Compound & System & Functional & Remark & Thermodynamic charge-state transition energy (-1/-2) from the valence band top of Si$_{0.5}$Ge$_{0.5}$ [eV] & Thermodynamic transition level (-1/-2), energy below the conduction band edge of Si$_{0.5}$Ge$_{0.5}$ [eV] & (-1/-2) charge transition level above the VBM of amorphous SiO$_{2}$ [eV] & E$_{C}$ − E$_{t}$ (-1/-2, a-SiO$_{2}$) [eV] \\
\hline
single germanium vacancy near the boundary between SiO$_{2}$ and (001) Si$_{0.5}$Ge$_{0.5}$ pseudomorphically strained to silicon & in the Si$_{0.5}$Ge$_{0.5}$, 4.9 Å away from interface 1, site bonded to 2 germanium and 2 silicon atoms & HSE06 & one site in one model; the defect moves or rebonds away from this site; its rebonding leaves an atom further out short of a bond; not converged with the cell's size; this method missed its lab check & 0.23 & 0.51 & 4.20 & 3.27 \\